Computed values

Zr₂CoZn in P4/mmm
functional: r²SCAN
calculated band gap: 0.00 eV

La2SeSF2 in P4mm
functional: HSE06
calculated band gap: 2.18 eV

C₁₆H₁₃N₃O₄ in P1̄
functional: r2SCAN+rVV10
calculated band gap: 1.72 eV

Mn2Au5 in C2/m
functional: r²SCAN
calculated band gap: 0.00 eV

C₁₃H₁₉F₂NO₅ in P1̄
functional: HSE06
calculated band gap: 4.24 eV

Rb₃Ca₂UO₆ in C2/m
functional: r2SCAN+U
calculated band gap: 2.77 eV

C₁₈H₁₀FeN₆Pd in Pnnm
functional: HSE06
calculated band gap: 3.45 eV

Zn3SnS2F6 in P-3m1
functional: HSE06
calculated band gap: 4.54 eV